First-principles data

With r2SCAN, we obtain for an H on metal at an O vacancy holding two H (charge +2) in underdense amorphous InGaZnO4 of density 5.53 g/cm³ (remark: such values missed their lab check, which had only other elements; a learned potential made the glass; some sites include a lasting rearrangement of the glass) an avg. absolute ²H QCC (C_Q, 8 sites) of 0.059 MHz, a ²H C_Q magnitude (min. of 8 sites) of 0.030 MHz, a largest ²H NMR quadrupolar coupling magnitude C_Q in a set of 8 sites of 0.077 MHz and a 1σ width of the distribution of ²H quadrupolar coupling (C_Q) magnitudes over 8 sites of 0.015 MHz.